Simulation summary

With HSE06, we obtain for a Cu atom occupying a Si lattice site in 3C-silicon carbide (F-43m) (spin magnetic moments of 2 and 1 μB in charge states -1 and -2, respectively) (remark: the spin is unsure; such barriers missed their lab check, and real ones can be far lower) a Marcus activation energy for electron capture by the defect in charge state -1 of 0.00 eV.
With HISS, we obtain for Sn on Si's site next to Zn on Si's site in diamond cubic Si (Fd-3m) (net spin 0 μB at charge 0 and 1 μB at charge -1) (remark: such barriers missed their lab check, and real ones can be far lower) a Marcus activation energy for electron capture by the defect in charge state 0 of 0.97 eV and an Eb (Marcus), hole capture, q = -1 of 0.33 eV.
Calculations on C on N's site next to a vacancy of Al in wurtzite AlN (P63mc) (net spin 1 μB at charge +3 and 0 μB at charge +2) with DD-r2SCAN (remark: it has rearranged away from the named sites; the same atoms are lower as another defect; an unsure charge correction; the carrier changes its orbital on the way; such barriers missed their lab check, and real ones can be far lower) yield an Eb (Marcus), hole capture, q = +2 of 0.04 eV.
Calculations on a Ti atom occupying a Hf lattice site in HfZrO4 (HZO) (Pc) (spin magnetic moments of 2 and 1 μB in charge states +2 and +1, respectively) with HSE06 (remark: the same atoms are lower as another defect; the host also self-traps holes; from an extrapolated curve; such barriers missed their lab check, and real ones can be far lower) yield an Eb (Marcus), hole capture, q = +1 of 0.13 eV.